At the LDA level, a neutral vacancy on the Ge sublattice in orthorhombic NiTiGe (Pnma) (pure-element reservoirs, 24-atom supercell) (remark: doubtful: it includes the strain energy of another functional's geometry) shows a ΔEf of 3.95 eV.
At the PBE level, a neutral vacancy on the Te sublattice (next to 2 Ti and 1 Zr) in a sheet of ZrTiPTe₂ (pure-element reservoirs, 20-atom supercell) shows a ΔEf of 1.78 eV.
According to PBE, a neutral N vacancy (site 2 of 2) in beta-Si3N4 (P63/m) (28-atom cell, N-rich) (remark: doubtful: it includes the strain energy of another functional's geometry) has a ΔEf of 5.62 eV.
At the PBEsol level, neutral Sb on the P site in tetragonal Ga₃P₂Sb (I4̄m2) (pure-element reservoirs, 30-atom supercell) shows a ΔEf of 0.62 eV.
According to r2SCAN, a neutral Te vacancy in Cu3TeS3Cl (Cm) (under +0.5% of biaxial strain in the (11-20) plane, 32-atom cell, from the pure elements) (remark: doubtful: it includes the strain energy of another functional's geometry) has a ΔEf of 1.96 eV.
At the PBEsol level, a neutral vacancy on the C sublattice in zinc-blende hafnium carbide (F4̄3m) (32-atom supercell, C-rich conditions) shows a ΔEf of 1.01 eV.
According to r²SCAN+rVV10, neutral Te on the Se site (site 4 of 4) in triclinic In₂TeSe (P1) (pure-element reservoirs, 32-atom supercell) (remark: doubtful: it relaxed to a cell whose proportions differ from the given one's by over 8%) has a ΔEf of 0.44 eV.
At the PBEsol level, a neutral Te vacancy (next to 1 Bi and 2 Sc) in a sheet of BiScSeTe2 (20-atom cell, from the pure elements) shows a ΔEf of 2.03 eV.
According to r2SCAN, a neutral vacancy on the S sublattice (3-fold site) in rhombohedral Ni₄MgS₈ (R3̄m) (pure-element reservoirs, 26-atom supercell) has a ΔEf of 0.60 eV.
According to PBE, neutral Fe on the Nb site in orthorhombic iron(III) niobate (FeNbO₄) (Cmmm) (pure-element reservoirs, 36-atom supercell) has a ΔEf of 5.68 eV.
At the PBE level, neutral Ag on the Sn site in orthorhombic SnIn₂Ag₄Sb (Pmm2) (pure-element reservoirs, 32-atom supercell) shows a ΔEf of -0.11 eV.
According to r2SCAN, a neutral Hf vacancy in HfTiO4 (P21/m) (24-atom cell, from the pure elements) has a ΔEf of 16.86 eV.
According to PET-OMat-S (machine-learned potential), a neutral vacancy on the Te sublattice in trigonal Cr₂SeTe (P3̄m1) (pure-element reservoirs, 32-atom supercell) has a ΔEf of 2.65 eV.
According to PBE, a neutral vacancy on the Ge sublattice in monoclinic GeSiN₂O (Cm) (pure-element reservoirs, 30-atom supercell) (remark: doubtful: it includes the strain energy of another functional's geometry) has a ΔEf of 9.53 eV.
According to r2SCAN, neutral Ta on the Hf site in trigonal Ta₂HfC₃ (P3̄m1) (pure-element reservoirs, 24-atom supercell) has a ΔEf of 1.14 eV.
According to rSCAN, a neutral vacancy on the As sublattice (site 1 of 2) in monoclinic Ga₅P₃As₂ (Cm) (pure-element reservoirs, 30-atom supercell) (remark: doubtful: it includes the strain energy of another functional's geometry) has a ΔEf of 3.33 eV.